DFT results

With G0W0 from PBEsol, we obtain for HgO (space group Pm-3m) (start: PBEsol) a G_0W_0(PBEsol) QP spectral weight Z at the Fermi energy of 0.603, a reduction in band dispersion at EF by G₀W₀ corrections to PBEsol of -7 % and an occupied quasiparticle bandwidth from one-shot GW on PBEsol of 8.15 eV.
Calculations on BaNbS3 (space group P63/mmc) (start: PBEsol) with G0W0 from PBEsol yield a G_0W_0(PBEsol) QP spectral weight Z at the Fermi energy of 0.62, a reduction in band dispersion at EF by G₀W₀ corrections to PBEsol of -16 % and an occupied quasiparticle bandwidth from one-shot GW on PBEsol of 6.46 eV.